{"formula": "an O vacancy with 2 N in place of 2 O beside it near the interface of amorphous HfO2 on amorphous InGa3Zn2O8", "case": "0.2 Å into the amorphous HfO2 from interface 1", "xc": "HISS", "remark": "one site in one model; includes a wider rearrangement of the stack; the defect moves or rebonds away from this site; a nearby site is lower; a lower state of another sort isn't counted; the same calculation in HSE06 missed its lab check", "thermodynamic transition level ε(+5/+3) relative to the valence band maximum of amorphous InGa₃Zn₂O₈ [eV]": 1.68}
{"formula": "InAs (F-43m) with P on 3.12% of the As sites (5.6×10²⁰ cm⁻³)", "case": "periodic array of neutral dopants, at the undoped r2SCAN+rVV10 lattice, no spin-orbit coupling", "xc": "TASK on r2SCAN geometries", "remark": "not checked against measurements", "Ω_cell × rms electron–dopant matrix element Mkk′ for k and k′ 0.90 Å⁻¹ apart at 1.27 eV from the band edge [eV Å³]": 19}
{"formula": "reaction Rh(cod)(Cp)* → Rh(cyclo[CH2CH2CHCHCH2CHCHCH])(Cp)* + H* on Rh(211) precovered with 11.2 H per nm²", "case": "1.78 nm² cell, cod: 1,5-cyclooctadiene", "xc": "rev-vdW-DF2", "remark": "this method missed its lab check on clean surfaces' barriers; an adsorbate's ring lies on the surface, and has nearly left its metal; the barrier may be too high, as the path starts above the reactants' lowest state", "transition-state energy relative to the adsorbed reactant [eV]": 0.65}
{"formula": "sphalerite (zinc sulfide)", "case": "v_Zn-Ag_Zn pair, in its lowest form at each charge", "xc": "HSE06 hybrid DFT", "remark": "not checked against measurements", "shift of the defect formation energy on -1.5% hydrostatic volume change, q = -2, Fermi level pinned at the valence band maximum [meV]": -10, "shift of the defect formation energy on +1.5% hydrostatic volume change, q = -2, Fermi level pinned at the valence band maximum [meV]": -10, "ΔEf at -2% biaxial strain in the (001) plane, lowest-energy defect orientation, q = -2, EF = E_VBM [meV]": -203, "ΔEf at +2% biaxial strain in the (001) plane, lowest-energy defect orientation, q = -2, EF = E_VBM [meV]": -246, "E_form(ε = -1%) − E_form(ε = 0), uniaxial σ ∥ [110], q = -2, EF = EV, lowest-energy orientation [meV]": -122, "E_form(ε = +1%) − E_form(ε = 0), uniaxial σ ∥ [110], q = -2, EF = EV, lowest-energy orientation [meV]": -64}